| Crystal | Symmetry | Functional | Shortest P–O distance [Å] | Shortest Mo–O distance [Å] |
|---|---|---|---|---|
| tetragonal MoO(PO₄) | P4/n | r²SCAN+U+rVV10 | 1.53 | 1.68 |